Calculated properties

crystal, space group, system, functional, remark, result
amorphous SiO2 with 4.1 OH per nm², -, "reaction O-H* + Hf(NMe2)4 → O-Hf(NMe2)3* + HNMe2 (Hf(NMe2)4 = tetrakis(dimethylamido)hafnium) at a full inhibitor layer of butylphosphonic acid (bound by BuPO3H2 + OH* → PC4H10O3* + H2O; 3.4 per nm²), less one molecule per cell,, 1.45 nm² cell", r²SCAN+rVV10, not checked against measurements; a higher saddle may lie on the way; an unconfirmed saddle; one patch of a glass that a learned potential made; the slab has a lower form, transition-state energy (relative to the separated reactants) -1.02 eV; activation barrier (from the adsorbed state) 0.36 eV
aqueous-phase water attack that cleaves the Si-O bond of a low-k carbon-doped oxide model (the Si(OSiH3)(CH3)2-OSiH3 cluster), -, "3 additional explicit water molecules, pure water, associative mechanism", B3LYP-D4/C-PCM, this method missed its lab check, Gibbs energy rise at 25 °C (between the two points that set ωB97M-V's barrier) 139.9 kJ/mol
amorphous HfO2 film surface with an areal OH density of 6.7/nm², -, "reaction O-[C4H12NSi]* + Hf(NMe2)4 → O-Hf(NMe2)3* + [C4H12NSi]NMe2 (Hf(NMe2)4 = tetrakis(dimethylamido)hafnium) at a full inhibitor layer of bis(dimethylamino)dimethylsilane (bound by SiMe2(NMe2)2 + H* → SiC4H12N* + C2H7N; 1.7 per nm²), less one molecule per cell,, surface cell area 1.19 nm², p = 10 Pa", transition-state theory on rev-vdW-DF2//r²SCAN+rVV10, "not checked against measurements; from a constrained structure, not a true saddle; one patch of a glass that a learned potential made; with estimated vibrations", log10 of the rate constant of the reaction from the adsorbed state in s⁻¹ (250 °C) -4.8
amorphous form of Ga2O3, -, "Ga atom (bonded to 5 O; 2.49 Å from the defect) at interstitial H (charge +1; as a hydroxyl; nearest metals Ga at 2.3 Å, Ga at 2.4 Å, Ga at 2.5 Å, Ga at 2.7 Å and Ga at 3.1 Å)", DFT-r2SCAN, such values missed their lab check; a learned potential made the glass, quadrupole coupling C_Q of ⁷¹Ga 21.7 MHz; field-gradient asymmetry η 0.18
a-In–Ga–Zn–O with cation ratio In:Ga:Zn = 1:1:2, -, "Zn atom (bonded to 4 O at 1.90 to 2.12 Å), non-defective cell, melt-quench realization 3", DFT-r2SCAN, such values missed their lab check; a learned potential made the glass, quadrupole coupling C_Q of ⁶⁷Zn -23.7 MHz; field-gradient asymmetry η 0.51
gas-phase dissociative ionization e⁻ + Ir(acac)(chd) → Ir(acac)⁺ + chd + 2 e⁻, -, "acac: acetylacetonato, chd: 1,3-cyclohexadiene", B2GP-PLYP-D3(BJ)//ωB97X-D3(BJ), not checked against measurements, thermochemical threshold energy at 0 K 11.55 eV
B segregant at the Σ3 (111)[1-10] STGB in bcc Mo, -, A = 0.69 nm² per solute, DFT-PBEsol, the same calculation in r2SCAN missed its lab check, segregation energy from an interstitial site in bulk Mo (negative if bound) (most stable site) -2.78 eV
2H-S2W, No. 194, "tungsten divacancy (VW–VW), 2H polytype, experimental lattice constants, charge state 0", DFT-r2SCAN, -, Bader charge of S (one atom 0.9 Å from the defect's centre) -0.15 e; Bader charge of S (one atom 1.8 Å from the defect's centre) -0.21 e; Bader charge of W (one atom 2.5 Å from the defect's centre) 1.49 e; Bader charge of S (one atom 2.8 Å from the defect's centre) -0.60 e; Bader charge of S (one atom 3.0 Å from the defect's centre) -0.63 e; Bader charge of S (one atom 3.3 Å from the defect's centre) -0.56 e
amorphous Al2O3 with 7.2 OH per nm², -, "reaction [C4H9O3P]H* + HfCl4 → [C4H9O3P]HfCl3* + HCl at a full inhibitor layer of butylphosphonic acid (bound by BuPO3H2 + OH* → PC4H10O3* + H2O; 5.4 per nm²), 1.11 nm² cell, gas at 10 Pa", transition-state theory on optB88-vdW//r²SCAN+rVV10, "not checked against measurements; a product has no bond to the surface, and might desorb; from a constrained structure, not a true saddle; one patch of a glass that a learned potential made; other bonds change too; the reference layer relaxed to a lower form; the slab has a lower form; the top may be a constrained point on the way into the layer; with estimated vibrations", "log10 of the net rate per site in s⁻¹, ignoring competing reactions (150 °C) -3.3; log10 of the net rate per site in s⁻¹, ignoring competing reactions (250 °C) -2.7; log10 of the net rate per site in s⁻¹, ignoring competing reactions (350 °C) -2.3"
Al(111)/w-Al0.67Sc0.33N(0001)/Al(111) capacitor in short circuit, -, "10-cation-layer monodomain film, zigzag-chain ordering of the minority cation, abrupt interfaces, face-centered cubic aluminum strained to match", PBEsol with a finer k-mesh on r²SCAN+rVV10 geometries, the same calculation in r2SCAN+rVV10 missed its lab check; an electrode reconstructed; includes any change in the interface's bonding, change in the electron barrier on polarization switching (pointing away from the electrode minus toward it) -0.14 eV
oxygen vacancy with incorporated fluorine near the interface between amorphous Al2O3 and the amorphous InGaZn4O7 beneath it, -, "0.4 Å deep in a-Al2O3, measured from interface 2", DFT-HSE06, one site in one model; a nearby site is lower; a lower state of another sort isn't counted; includes a wider rearrangement of the stack; an unsure charge correction; a lower structure may be missing; not checked against measurements, binding energy (positive if bound) relative to interstitial F 3.7 Å into the amorphous Al2O3 (Fermi level at the VBM of amorphous InGaZn4O7) 0.99 eV; binding energy (positive if bound) relative to interstitial F 3.7 Å into the amorphous Al2O3 (Fermi level at mid-gap of amorphous InGaZn4O7) 1.96 eV; binding energy (positive if bound) relative to interstitial F 3.7 Å into the amorphous Al2O3 (Fermi level at the CBM of amorphous InGaZn4O7) 1.96 eV
polar orthorhombic (Pca21) Hf0.5Zr0.5O2 with Sc on 12.5% of the cation sites and compensating vacancies on 3.12% of the O sites, -, "(111) thin film under -2% biaxial strain, one quasirandom Hf14Zr14Sc4O62 supercell", DFT-PBEsol, not checked against measurements; the polar phase is strongly distorted, lattice constant a 5.153 Å; lattice constant b 5.020 Å; lattice constant c 5.059 Å
V_O with 2 added F near the a-SiO2/a-InGaZnO4 interface, -, "5.6 Å deep in a-SiO2, measured from interface 1", DFT-r2SCAN, one site in one model; not checked against measurements, binding energy (positive if bound) relative to 2 separate atoms of interstitial F 3.8 Å into the amorphous SiO2 (Fermi level at mid-gap of amorphous InGaZnO4) 2.50 eV; binding energy (positive if bound) relative to 2 separate atoms of interstitial F 3.8 Å into the amorphous SiO2 (Fermi level at the CBM of amorphous InGaZnO4) 2.50 eV
"a 6-atom Au cluster on TiN(111), with a full layer of NH in the places of the next N", -, unreacted with the surface, RPBE, "the same calculation in r2SCAN+rVV10 missed its lab check; a larger cell may hold a lower, longer shape; an idealized termination", energy of the heaped or upright form less the flat-lying form 0.24 eV
"monoclinic (P21/c) Hf0.5Zr0.5O2 with Al on 12.5% of the cation sites, Si on 6.25% of the cation sites and compensating vacancies on 3.12% of the O sites", -, "stress-free, one quasi-random Hf13Zr13Al4Si2O62 cell", r²SCAN+rVV10, -, monoclinic angle 99.7 degrees; volume per cation site 33.94 Å³
amorphous Ga-Zn-O with Ga:Zn = 1:5, -, "O atom (bonded to 2 Ga and 1 Zn; to 1 Ga and 3 Zn without the defect; 1.91 Å from the defect) at an O vacancy holding two H (charge +2; as one H on metal and a hydroxyl; the missing O was bonded to 2 Ga and 1 Zn; nearest metals Ga at 1.4 Å, Zn at 1.9 Å, Ga at 2.3 Å, Zn at 3.6 Å and Zn at 3.6 Å)", HSE06 on r²SCAN geometries, such values missed their lab check; a learned potential made the glass; includes a lasting rearrangement of the glass, quadrupole coupling C_Q of ¹⁷O 4.69 MHz
"O-site vacancy in amorphous quaternary In–Ga–Zn–O, In:Ga:Zn = 1:1:4", -, 156-atom model no. 1, DFT-r2SCAN, a learned potential made the glass; not checked against measurements; the RPA puts such levels lower in energy, "transition level below conduction band (+2/0, between each charge's most stable site) -0.24 eV"
wurtzite AlN, No. 186, "calcium incorporated on the aluminum sublattice (CaAl), total spin moment of 1 μB in the 0 charge state and 0 μB in the -1 charge state", DFT-r2SCAN, such values missed their lab check, "relaxation energy (charge 0, from the geometry of charge -1) 0.40 eV; Huang Rhys factor (charge 0, from the geometry of charge -1) 6.9; effective phonon energy (charge 0, along the 0/-1 configuration coordinate) 38 meV; relaxation energy (charge -1, from the geometry of charge 0) 0.66 eV; Huang Rhys factor (charge -1, from the geometry of charge 0) 11; effective phonon energy (charge -1, along the 0/-1 configuration coordinate) 47 meV"
hcp-Ru STGB (10-11)[1-210] with O solute, -, A = 0.66 nm² per solute, DFT-r2SCAN, not checked against measurements, free-surface segregation energy from an interstitial site in bulk Ru (negative if bound) (solute at its most stable site on either fracture surface) -4.24 eV
gas-phase reaction TaF5(NH2Me) → TaF5 + MeNH2, -, -, ωB97M-V//PBE0-D3(BJ) in PySCF, not checked against measurements, bond dissociation enthalpy at 298 K 143.6 kJ/mol
gas-phase silylation SiHCl3 + SiHCl3 → SiHCl2SiCl3 + HCl, -, -, CCSD(T)//ωB97X-D3(BJ), not checked against measurements, reaction enthalpy at 298 K 99.1 kJ/mol
SnS-type SnSe monolayer, -, "ε_biaxial = -2%, optimised from a polar initial guess", r²SCAN+rVV10, not checked against measurements, shortest Sn-Se distance (Sn with 5 neighbors) 2.70 Å; longest Sn-Se distance (Sn with 5 neighbors) 3.25 Å
one Cu atom on free-standing graphene with a divacancy rebuilt as three pentagons and three heptagons, -, -, rev-vdW-DF2 on r²SCAN+rVV10 geometries, the same calculation in r2SCAN+rVV10 missed its lab check, "binding energy (at its deepest site, against the free atom, positive if bound) 1.32 eV; energy relative to the free atom (at the transition state for passing through) 2.25 eV; energy relative to an adatom on the pristine sheet (at its deepest site) -0.94 eV; energy relative to an adatom on the pristine sheet (at the transition state for passing through) 2.64 eV"
Ti, No. 194, molybdenum on a titanium site at an I2-type (0001) stacking fault, DFT-r2SCAN, this method missed its lab check; a lower structure may be missing, change in the fault energy per 1% of sites (estimated for a dilute random solution) -16.9 mJ/m²